{"formula": "V8N", "sg": "P42/mnm", "xc": "r2SCAN meta-GGA", "N_3d(EF) of V in states/(eV·V atom)": 0.98, "N_2p(EF) of N in states/(eV·N atom)": 0.053}
{"formula": "Ca₂Ru₂CAs₂", "sg": "#12", "xc": "r2SCAN meta-GGA", "magnitude of CQ(Ru) [MHz]": 33.9, "Ru NQR frequency ν_NQR (highest line) [MHz]": 9.31, "EFG Vzz (C) [×10²¹ V/m²]": -3.46, "carbon electric field gradient (EFG) asymmetry parameter": 0.36, "EFG Vzz (As) [×10²¹ V/m²]": 7.05, "arsenic electric field gradient (EFG) asymmetry parameter": 0.66}
{"formula": "Ti₅V₈", "sg": "#166", "xc": "r2SCAN meta-GGA", "mean Bader atomic volume of titanium [Å3]": 13.1, "mean Bader atomic volume of vanadium [Å3]": 16.4}
{"formula": "SrY₂F₈", "sg": "#5", "xc": "r2SCAN meta-GGA", "electron band mass [m_e]": 2.60}
{"formula": "NiSn₄", "sg": "#123", "xc": "r2SCAN meta-GGA", "remark": "metallic, and in good metals electrons carry most of the heat", "ratio of bulk to shear moduli (K/G)": 2.34, "longitudinal speed of sound [km/s]": 3.80, "shear sound velocity [km/s]": 1.98, "mean sound velocity vm [km/s]": 2.22, "θD [K]": 230, "minimal lattice thermal conductivity (k_min) [W m⁻¹ K⁻¹]": 0.52}
{"formula": "C₁₄H₁₄O₂S₂", "sg": "#2", "xc": "r²SCAN+rVV10", "pressure coefficient of the band gap dE_g/dP [meV/GPa]": -94.7, "calculated ∂Eg/∂(ln V) [eV]": 1.09, "calculated change in the smallest direct energy gap per unit volumetric strain [eV]": 0.41, "bulk modulus B [GPa]": 11.5}
{"formula": "Tl₂ZrI₂Cl₄", "sg": "#12", "xc": "r²SCAN+rVV10", "electron effective mass for density of states calculations [m_e]": 3.4, "effective density of states in the conduction band at room temperature [per cm³]": 1.6e+20, "gap to the next-higher conduction band [eV]": 0.01, "mh [m_e]": 0.99, "hole density-of-states effective mass [m_e]": 2.1, "hole effective density of states (Nv) at room temperature [per cm³]": 7.9e+19}
{"formula": "In₅Pb₃", "sg": "#123", "xc": "r2SCAN meta-GGA", "cell volume per atom [Å^3/atom]": 28.2}